Computed values

PBE+D4 predicts that GaBAs2 (P-4m2) has a volume of 17.8 Å^3/atom.
LDA gives Li2NaP (Fm-3m, No. 225) a volume of 14.3 Å^3/atom.